Computed values

- wurtzite AlN, Ca at the Al position next to Ga at the Al position, charge 0, spin 1/2, about C1 symmetry, nucleus: Al with 4 N at 1.86 to 1.93 Å, 1.93 Å from the atom with the most spin: DD-PBE0 on HSE06 geometries (remark: the isotropic part lacks core polarization) isotropic ²⁷Al hyperfine coupling a -22.0 MHz, axial ²⁷Al hyperfine coupling b (A∥ = a + 2b) 0.92 MHz
- alpha-Al$_{2}$O$_{3}$, Ca at the Al position next to Hf at the Al position, charge -1, spin 1/2, about C3 symmetry, nucleus: Al with 6 O at 1.81 to 2.01 Å, 2.9 Å from the atom with the most spin, mean of 3 alike: HSE06 (remark: the isotropic part lacks core polarization) isotropic ²⁷Al hyperfine coupling a 9.71 MHz, axial ²⁷Al hyperfine coupling b (A∥ = a + 2b) 0.48 MHz